DFT results

single Ni adatom at an A step (with a square microfacet) of Rh(111) / transition-state theory on r2SCAN+rVV10 with PBEsol's prefactor (remark: this method missed its lab check on barriers; the slab's magnetism may be an artefact) / Γ_hop per path on the terrace at 25 °C: 1.6e+09 s⁻¹ / Γ_hop per path on the terrace at 100 °C: 7e+09 s⁻¹ / Γ_hop per path on the terrace at 250 °C: 3.8e+10 s⁻¹ / Γ_hop per path on the terrace at 400 °C: 9.7e+10 s⁻¹
a single Al adatom at a B step (with a triangular microfacet), with Ta in every second site of its edge, of Al(111) / transition-state theory on r2SCAN+rVV10 (remark: this method missed its lab check on barriers; the added element's arrangement is assumed; only a scale, as the barrier is under 3 kT) / Γ_hop per path on the terrace at 25 °C: 2.5e+12 s⁻¹ / Γ_hop per path on the terrace at 100 °C: 2.5e+12 s⁻¹ / Γ_hop per path on the terrace at 250 °C: 2.6e+12 s⁻¹ / Γ_hop per path on the terrace at 400 °C: 2.6e+12 s⁻¹
a single In adatom at a B step (with a triangular microfacet) of Pt(111) / transition-state theory on RPBE with PBEsol's prefactor (remark: the same calculation in r2SCAN+rVV10 missed its lab check on barriers; the program warned about an electronic state) / Γ_hop per path on the terrace at 25 °C: 4.9e+10 s⁻¹
single Ni adatom at an A step (with a square microfacet) of Ir(111) / transition-state theory on PBEsol with r2SCAN+rVV10's prefactor (remark: the same calculation in r2SCAN+rVV10 missed its lab check on barriers; functionals disagree on its spin) / Γ_hop per path on the terrace at 25 °C: 7.3e+08 s⁻¹ / Γ_hop per path on the terrace at 100 °C: 3.9e+09 s⁻¹ / Γ_hop per path on the terrace at 250 °C: 2.6e+10 s⁻¹ / Γ_hop per path on the terrace at 400 °C: 7.4e+10 s⁻¹